HSE06 run on MgZnSe2 [P-4m2], interstitial Ta, an ordered alloy (remark: a lower state may be missing; this method missed its lab check on levels) finished: zero-phonon line (ZPL) for hole capture at q = +1 = 2.16 eV, Franck–Condon relaxation energy on hole trapping by the +1 charge state = 0.67 eV, mean phonon energy of the q → q + 1 hole-capture transition with q = +1 = 18 meV, lower-bound Huang-Rhys factor for capture of a hole by the defect with charge +1 = 37.5, classical barrier for nonradiative hole capture in charge state +1 = 0.82 eV, free-to-bound emission peak (radiative hole capture, initial q = +1) = 1.48 eV
HSE06 run on ordered Ga0.75Al0.25P [P-43m], aluminum-site gold, ordered alloy finished: zero-phonon line (ZPL) for hole capture at q = -2 = 1.15 eV, Franck–Condon relaxation energy on hole trapping by the -2 charge state = 0.20 eV, mean phonon energy of the q → q + 1 hole-capture transition with q = -2 = 28 meV, lower-bound Huang-Rhys factor for capture of a hole by the defect with charge -2 = 7.0, classical barrier for nonradiative hole capture in charge state -2 = 1.16 eV, free-to-bound emission peak (radiative hole capture, initial q = -2) = 0.96 eV
r2SCAN with HSE06 band edges run on ordered Ga0.125Al0.875N [Cm], aluminum-site palladium, ordered-alloy cell, site 2a, N coordination number 4, mean interatomic distance to these N atoms 1.90 Å finished: zero-phonon line (ZPL) for hole capture at q = -1 = 2.69 eV, Franck–Condon relaxation energy on hole trapping by the -1 charge state = 0.48 eV, mean phonon energy of the q → q + 1 hole-capture transition with q = -1 = 77 meV, lower-bound Huang-Rhys factor for capture of a hole by the defect with charge -1 = 6.2, classical barrier for nonradiative hole capture in charge state -1 = 2.58 eV, 300 K emission peak width (FWHM) for capture of a VBM hole by the -1 charge state = 0.47 eV
DD-RSH-CAM run on rhombohedral BaTiO3 [R3m], Fe on Ti's site (remark: this method missed its lab check on levels) finished: zero-phonon line (ZPL) for hole capture at q = -2 = 3.66 eV, Franck–Condon relaxation energy on hole trapping by the -2 charge state = 1.13 eV, mean phonon energy of the q → q + 1 hole-capture transition with q = -2 = 82 meV, lower-bound Huang-Rhys factor for capture of a hole by the defect with charge -2 = 13.8, classical barrier for nonradiative hole capture in charge state -2 = 1.42 eV, free-to-bound emission peak (radiative hole capture, initial q = -2) = 2.53 eV
r2SCAN with HSE06 band edges run on rhombohedral LaAlO3, aluminum-site rhenium finished: E_ZPL (electron capture, initial charge +2) = 2.97 eV, Franck–Condon shift for electron capture at charge +2 = 0.87 eV, mean energy of the phonons coupled to electron capture by a center of charge +2 = 86 meV, Huang–Rhys factor (lower bound) for electron capture in the +2 charge state = 10.1, configuration-coordinate crossing-point barrier for electron capture by the +2 charge state = 1.28 eV, emission linewidth at 300 K for electron capture by the +2 charge state = 0.67 eV
r2SCAN+rVV10 with HSE06 band edges run on ordered AlSb0.5As0.5 [P-4m2], palladium interstitial, ordered alloy (remark: a lower state may be missing) finished: E_ZPL (electron capture, initial charge +1) = 0.95 eV